Computed values

PBE run on MoRuBe2 in Fm-3m finished: total magnetic moment per atom = 0.00 μB per atom
r2SCAN run on PbGeTa2S4 in P-3m1 finished: total magnetic moment per atom = 0.00 μB per atom
r2SCAN run on BaZn2(PO4)2 in P21/c finished: total magnetic moment per atom = 0.00 μB per atom
r2SCAN run on Ba2WO3F4 in Cc finished: total magnetic moment per atom = 0.00 μB per atom
r2SCAN run on SrBiO2Br in Cmcm finished: total magnetic moment per atom = 0.00 μB per atom
r2SCAN run on Zr3Te2 in I4/mmm finished: total magnetic moment per atom = 0.00 μB per atom
r2SCAN run on LaIrP in P213 finished: total magnetic moment per atom = 0.00 μB per atom
HSE06 run on Rb2RhInH6 in Fm-3m finished: total magnetic moment per atom = 0.00 μB per atom